Simulation summary

Nb3Ru4Zn [I4/mmm, #139]
functional: r2SCAN
DOS(E_F): 0.43 per eV per atom

SrAg4Ga [Cmmm, #65]
functional: r2SCAN
DOS(E_F): 0.34 per eV per atom

SrAu11Ga [C2/m, #12]
functional: r2SCAN
DOS(E_F): 0.25 per eV per atom

IrPt3 [P4/nmm, #129]
functional: r2SCAN
DOS(E_F): 1.44 per eV per atom

ordered Ba0.5Sr0.5Ag5 [Pmmm, #47]
functional: r2SCAN
DOS(E_F): 0.40 per eV per atom

Pd4Pt3Au2 [C2/m]
functional: r2SCAN
DOS(E_F): 1.23 per eV per atom

LaCu4As3 [P4/mmm]
functional: r2SCAN
DOS(E_F): 0.35 per eV per atom

CaNi4Bi12 [Im-3, #204]
functional: r2SCAN+rVV10
DOS(E_F): 0.51 per eV per atom

Ba2CuZrTe5 [Cmc21, #36]
functional: r2SCAN+rVV10
DOS(E_F): 0.39 per eV per atom

CaCu5In [I-4m2]
functional: r2SCAN
DOS(E_F): 0.35 per eV per atom

Y2NiIr4Ge3 [P-4m2, #115]
functional: r2SCAN
DOS(E_F): 0.49 per eV per atom

HfCoRu2B [P4/mmm, #123]
functional: r2SCAN
DOS(E_F): 0.40 per eV per atom

MgGa4Sn [P-1]
functional: r2SCAN
DOS(E_F): 0.31 per eV per atom

MnAlGe [Pnma, #62]
functional: r2SCAN
DOS(E_F): 0.37 per eV per atom

Y2IrPd [P4/mmm]
functional: r2SCAN
DOS(E_F): 0.63 per eV per atom

Ta2PtAl3 [R-3m, #166]
functional: r2SCAN
DOS(E_F): 0.39 per eV per atom

K8AlSb4 [Fd-3m, #227]
functional: r2SCAN+rVV10
DOS(E_F): 1.04 per eV per atom

Hf2MnCoIr2Al2 [P-4m2]
functional: r2SCAN
DOS(E_F): 0.29 per eV per atom

YScCu3 [Cmcm]
functional: r2SCAN
DOS(E_F): 0.68 per eV per atom

La8Cu2In [C2/m, #12]
functional: r2SCAN
DOS(E_F): 0.80 per eV per atom

Mo6Fe11C5 [C2/m]
functional: r2SCAN
DOS(E_F): 0.57 per eV per atom

Sc2PdZn6 [C2/m, #12]
functional: r2SCAN
DOS(E_F): 0.44 per eV per atom

La12Ga6C [R-3]
functional: r2SCAN
DOS(E_F): 0.61 per eV per atom

Ba8Al3 [P-1, #2]
functional: r2SCAN
DOS(E_F): 0.41 per eV per atom

Hf2TiP2 [P4/mbm]
functional: r2SCAN
DOS(E_F): 0.32 per eV per atom

PdAgAu2 [P4/mmm, #123]
functional: r2SCAN
DOS(E_F): 0.36 per eV per atom

La4Co3Ga16 [P4/mmm, #123]
functional: r2SCAN
DOS(E_F): 0.19 per eV per atom

Cr3Te2S2 [C2/m, #12]
functional: r2SCAN
DOS(E_F): 0.31 per eV per atom

IrPtSn2 [Pmma, #51]
functional: r2SCAN
DOS(E_F): 0.37 per eV per atom

In3Sn4Te8 [C2/m, #12]
functional: r2SCAN+rVV10
DOS(E_F): 0.35 per eV per atom

Sr8Rh3IrO16 [I-4, #82]
functional: r2SCAN
DOS(E_F): 0.33 per eV per atom

LaScSb2 [R-3m, #166]
functional: r2SCAN+rVV10
DOS(E_F): 0.13 per eV per atom